{"compound": "cadmium(II) oxide", "space_group": "I4/mcm, No. 140", "method": "hybrid DFT (HSE06)", "theoretical band gap [eV]": 1.02, "experiment": "CdO (Fm-3m): optical gap 2.5 eV (direct)"}
{"compound": "CaAuMg2Ga", "space_group": "Fmm2, No. 42", "method": "r²SCAN+SOC", "theoretical band gap [eV]": 0.00}
{"compound": "BaLa2O4", "space_group": "Fd-3m, No. 227", "system": "point defect Rb_Ba, substitution level 1/4", "method": "hybrid DFT (HSE06)", "remark": "doubtful", "net spin moment of the cell [μB]": 0.000, "largest spin moment on one atom [μB]": 0.001}
{"compound": "Ti5Ge3N", "space_group": "P63/mcm, No. 193", "system": "point defect C_N, substitution level 1/4", "method": "DFT (r2SCAN)", "lattice constant a [Å]": 7.501, "lattice constant c [Å]": 5.255, "mean distance from the doped site to its 6 nearest neighbours [Å]": 2.155, "change in volume per atom [%]": 0.431}
{"compound": "CaLaIr", "space_group": "Pnma, No. 62", "system": "neutral point defect V_Ir, 24-atom simulation cell", "method": "rev-vdW-DF2", "density of states within about 0.4 eV of the Fermi level [states/eV per atom]": 0.723}
{"compound": "GaAl4As3Sb2", "space_group": "I-4m2, No. 119", "method": "optB88-vdW", "theoretical widest gap near the Fermi level [eV]": 0.849, "theoretical gap between filled and empty levels [eV]": 0.849}
{"compound": "Rb2NaIrBr6", "space_group": "P-3m1", "system": "(10-10) surface, 6.4 Å film", "method": "HLE17", "electron affinity [eV]": 4.25}
{"compound": "BaCaNi4Ge2", "space_group": "P-6m2, No. 187", "system": "point defect Mn_Ni (6-fold site), substitution level 1/16", "method": "r²SCAN+rVV10", "density of states within about 0.4 eV of the Fermi level [states/eV per atom]": 0.589, "spin polarisation near the Fermi level [%]": -2.38, "net spin moment of the cell [μB]": 4.913, "largest spin moment on one atom [μB]": 3.785}
{"compound": "Ca2Fe2O4BrCl", "space_group": "Cm, No. 8", "method": "PBEsol+DMFT", "largest lasting moment of a d shell in the paramagnet [μB]": 4.710, "largest instantaneous moment of a d shell [μB]": 4.736}
{"compound": "RhAsP", "space_group": "P21/c, No. 14", "system": "(0 1 0)-oriented surface, 11.8 Å slab", "method": "HSEsol", "theoretical band gap [eV]": 0.27}
{"compound": "Al2S2Se", "space_group": "C2/m, No. 12", "system": "two-dimensional structure, 4L", "method": "HSE06+D3", "mean distance to the nearest neighbour [Å]": 2.287, "height between the outermost atoms [Å]": 17.45, "mean spacing of the layers [Å]": 4.909}
{"compound": "TiPt2CuAl2", "space_group": "P2/m, No. 10", "system": "(1 1 0)-oriented surface, 3.8 Å slab", "method": "HSEsol", "remark": "doubtful", "density of states within about 0.2 eV of the Fermi level [states/eV per atom]": 0.450}
{"compound": "MgCd2Sn2Se5", "space_group": "R3m", "system": "(11-20) surface, 4.1 Å film", "method": "DFT-PBEsol", "mean distance to the nearest neighbour [Å]": 2.611, "distance between the film's outermost nuclei [Å]": 2.988, "shortest distance between two atoms [Å]": 2.518}
{"compound": "Co4Ga3Ge", "space_group": "R3", "system": "Si substituting for Ge, 1 in 4", "method": "DFT (r2SCAN)", "density of states within about 0.4 eV of the Fermi level [states/eV per atom]": 0.569, "spin polarisation near the Fermi level [%]": -48.03, "largest spin moment on one atom [μB]": 1.176}
{"compound": "MnIr3Al2", "space_group": "P-3m1", "method": "DFT (LDA)", "remark": "doubtful: it includes the strain energy of another functional's geometry", "formation energy [eV/atom]": -0.64}
{"compound": "NaSO4", "space_group": "P-1", "system": "(001) surface, 17.3 Å film", "method": "hybrid DFT (HSE06)", "surface energy [J/m2]": 0.21}